Simulation summary

hexagonal HfZrCu2Ga2 (P-6m2), -0.5% uniaxial deformation along [0001] by GGA-PBEsol => computed energy gap 0.00 eV
In4PAs2Sb (P-4m2) by MACE-MPA-0 (machine-learned potential) => lowest Γ-point phonon frequency excluding acoustic modes (imaginary reported as negative) 44.23 cm⁻¹
monoclinic Sr4MgZnSb4 (Cm), under biaxial strain of -1.5% in the (001) plane by r²SCAN => a-axis length 17.47 Å, b lattice parameter 4.649 Å, unit-cell edge length c 8.120 Å, theoretical density 4.672 g/cm^3, mean nearest-neighbor separation 3.000 Å, minimum first-shell coordination distance d_min of Sb 2.748 Å
cubic CrMn2Pd (Fm-3m), lattice fixed to that of CrMn2Ni by r²SCAN (remark: doubtful) => average DOS within approximately ±0.2 eV of the Fermi level 0.688 states/eV per atom, Fermi-surface average of vF 4.259 10⁵ m/s, spin polarisation of the electronic states near the Fermi level -8.98 %, C11 180.4 GPa, C12 200.7 GPa, C44 120.0 GPa